Simulation summary

With r²SCAN, we obtain for In₆Cd₄O₁₂Te in I4̄3m an effective mass of electrons of 0.19 m_0. Calculations on Ba3Sc2Cu2O5Se2 in I4/mmm (on the lattice of Ba3Sc2Cu2O5S2) with PBEsol yield a minimum optical phonon frequency ω_min at the Γ point (imaginary modes negative) of 25.40 cm^-1.